Task: estimate the transition-state theory on optB88-vdW//r2SCAN+rVV10 result for the reaction O-H* + MoCl5 → O-MoCl4* + HCl at a full inhibitor layer of trimethoxy(propyl)silane (bound by Si(nPr)(OMe)3 + H* → SiC5H13O2* + CH4O; 1.8 per nm²), less one molecule per cell, on O-covered TiN(111) (1 ML O in the sites the next N layer would occupy), 1/3 of the O carrying H (A = 1.62 nm², P = 10 Pa) (remark: not checked against measurements; each molecule is taken to wait as the bound ion; with estimated vibrations).
Answer: log10 of the back-reaction rate constant in s⁻¹ at 400 °C 12.6, −kB d ln k_des/d(1/T) of the gaseous product at 400 °C 0.66 eV, log10 k in s⁻¹ for the product desorption step at 400 °C 9.7 and log10 of the reactive uptake coefficient at 400 °C 0.0

Q: What does transition-state theory on rev-vdW-DF2//r2SCAN+rVV10 give for the reaction HfI4 → HfI4* (between the inhibitors) at a full inhibitor layer of (dimethylamino)trimethylsilane (bound by SiMe3(NMe2) → SiC5H14N* + ½ H2; 2.0 per nm²) on bare W(110) (1.48 nm² cell, gas at 10 Pa) (remark: not checked against measurements; from a constrained structure, not a true saddle; other bonds change too; the inhibitors move aside, over an unknown barrier; the top may be a constrained point on the way into the layer; with estimated vibrations)?
A: The log10 of the back-reaction rate constant in s⁻¹ at 250 °C is -8.1.

Q: What does transition-state theory on optB88-vdW//r2SCAN+rVV10 give for the reaction Ru(chd)(CO)3 → C9H7O3Ru* + H* (by C-H scission; Ru(chd)(CO)3 = tricarbonyl(1,3-cyclohexadiene)ruthenium) at a full inhibitor layer of bis(dimethylamino)dimethylsilane (bound by SiMe2(NMe2)2 → SiC6H17N2* + ½ H2; 1.9 per nm²) on bare Ru(0001) (1.57 nm² cell, gas at 10 Pa) (remark: not checked against measurements; an unconfirmed saddle; no path to this product was searched; the inhibitors move aside, over an unknown barrier; with estimated vibrations)?
A: The log10 of the back-reaction rate constant in s⁻¹ at 250 °C is -10.9.

Q: What does transition-state theory on r2SCAN+rVV10 give for the reaction C4H10O3P* + H* → BuPO3H2 at a full inhibitor layer of butylphosphonic acid (bound by BuPO3H2 + OH* → PC4H10O3* + H2O; 3.4 per nm²) on a-SiO₂ with an OH site density of 4.1 sites/nm² (lateral cell area: 1.45 nm²) (remark: this method missed its lab check on layers' densities and losses; one patch of a glass that a learned potential made; other bonds change too; the slab has a lower form)?
A: The log10 of the back-reaction rate constant in s⁻¹ at 250 °C is 0.8, the −kB d ln k_des/d(1/T) of the gaseous product at 250 °C is 2.73 eV, the log10 of the prefactor of desorption of the gaseous product in s⁻¹ at 250 °C is 20.4 and the log10 k in s⁻¹ for the product desorption step at 250 °C is -5.8.

Task: estimate the transition-state theory on r2SCAN+rVV10 result for the reaction [C4H9S]* + MoO2Cl2 → Cl* + [C4H9S]MoO2Cl at a full inhibitor layer of butanethiol (bound by BuSH + OH* → C4H9S* + H2O; 3.3 per nm²) on a-HfO₂ with an OH site density of 6.7 sites/nm² (A = 1.19 nm², P = 10 Pa) (remark: not checked against measurements; from a constrained structure, not a true saddle; in the adsorbed product the ligand only bridges to the surface; one patch of a glass that a learned potential made; the constraint may raise the top; the products lie above the transition state; with estimated vibrations).
Answer: log10 of the back-reaction rate constant in s⁻¹ at 400 °C 12.4